Calculated properties

## Ru16AlSi15 in Fm-3m, (110) surface
r²SCAN results
surface energy per unit area: 1.80 J/m^2

## Zn2SiS4 in I-4, (103) surface
r2SCAN+rVV10 results
remark: may be polar
surface energy per unit area: 0.84 J/m^2

## HfGe₂ in No. 63, (131) facet
r2SCAN+rVV10 results
surface energy per unit area: 1.44 J/m^2

## Cu₂ZnSiSe₂S₂ in No. 31, (120) facet
r²SCAN results
surface energy per unit area: 0.28 J/m^2

## LiNbN₂ in No. 62, (011) facet
r²SCAN results
surface energy per unit area: 0.85 J/m^2

## Hf₅Ir₃ in No. 178, (101̄0) facet
r²SCAN results
surface energy per unit area: 2.12 J/m^2

## BiAlO₃ in No. 54, (101) facet
r2SCAN+rVV10 results
surface energy per unit area: 0.82 J/m^2

## Fe₅Ni₆Ge in No. 71, (001) facet
r²SCAN results
surface energy per unit area: 2.18 J/m^2

## TiOF in P21/c, (011) surface
r²SCAN results
surface energy per unit area: 0.87 J/m^2

## BaSi₃O₄ in No. 190, (101̄0) facet
r²SCAN results
surface energy per unit area: 0.08 J/m^2

## Ni5O8 in R-3m, (01-12) surface
r²SCAN results
remark: may be polar
surface energy per unit area: 1.20 J/m^2

## MgTiPt2 in Fm-3m, (221) surface
r²SCAN results
surface energy per unit area: 1.45 J/m^2